Calculated properties

With r2SCAN+rVV10, we obtain for a free-standing (100) film of 8 cation layers cut from tetragonal (P42/nmc) ZrO2 (indexed on a 3.6 × 3.6 × 5.2 Å cell, 1×2 cell, bare) (remark: not checked against measurements; it may have no barrier to the lower form; only metastable) a specific surface energy (mean of both faces) of 1.80 J m⁻², a ΔE vs. bulk monoclinic (P21/c) of 587.6 meV per cation, an E − E_min (E_min: lowest energy found for this film) of 65 meV per cation and an absolute value of the vacuum-level discontinuity across the film of 0.41 eV. Calculations on a free-standing (111) slab of monoclinic (P21/c) Hf0.5Zr0.5O2 with 4 cation layers (alternating Hf and Zr planes, bare surfaces) with r2SCAN+rVV10 (remark: not checked against measurements) yield a specific surface energy (mean of both faces) of 1.65 J m⁻², a ΔE vs. bulk monoclinic (P21/c) of 628.6 meV per cation and an absolute value of the vacuum-level discontinuity across the film of 0.01 eV. Calculations on a free-standing (112) film of 6 cation layers cut from tetragonal (P42/nmc) HfO2 (indexed on a 3.6 × 3.6 × 5.2 Å cell, bare, held to its symmetry) with r2SCAN on r2SCAN+rVV10 geometries (remark: not checked against measurements; keeps its phase only while its symmetry is held) yield a specific surface energy (mean of both faces) of 1.83 J m⁻², a ΔE vs. bulk monoclinic (P21/c) of 839.4 meV per cation and an absolute value of the vacuum-level discontinuity across the film of 0.00 eV.